First-principles data

[r2SCAN] petedunnite (CaZnSi2O6) [C2/c, #15]: peak center of the strongest Raman line = 1009 cm⁻¹, strongest Raman peak area as % of total spectral area = 27, scattering efficiency of the strongest Raman line = 31 ×10⁻⁹ per cm per sr, Raman efficiency summed over all modes = 110 ×10⁻⁹ per cm per sr, mean optical dielectric constant = 3.06
[r²SCAN+rVV10] beta-gallium selenide [P6_3/mmc, #194], at 600 kelvin: median MFP of heat-carrying phonons = 62 nm, median group velocity of heat-carrying phonons = 2.2 km s⁻¹, median lifetime of heat-carrying phonons = 24 ps
[HSE06+SOC] TaO(AsO4) [P4/n, #85], electron transport: max. power factor/τ (Seebeck magnitude ≥ 100 μV/K, T = 300 K) = 5.3 ×10¹⁰ W/(m K² s)
[r2SCAN] Cu2CdSiS4 [I-42m, #121]: √⟨u_c²⟩ of S at 298 K = 0.095 Å, u_rms of S perpendicular to c at 298 K = 0.094 Å